First-principles data

compound & symmetry & system & theory & remark & result \\
\hline
CaMg4Au2 & P42/mnm & (001) surface, 11.1 Å film & vdW-DF-cx & doubtful: it includes the strain energy of another functional's geometry & surface energy 1.2 J/m² \\
Ru₃Pt₂ & I4/mmm & neutral point defect V_Pt, 25-atom cell, Pt-rich & SCAN & doubtful: it includes the strain energy of another functional's geometry & energy of formation 2.6 eV \\
Y₂ScIn₂ & P4/mbm & (100) facet, 15.6 Å film & BEEF-vdW & doubtful: it includes the strain energy of another functional's geometry & surface energy 1.3 J/m² \\
LuPtSn & P31m & neutral Sn-on-Pt antisite (next to 3 Lu and 6 Sn), 27-atom cell, from the pure elements & DFT (PBEsol) & - & energy of formation 3.0 eV \\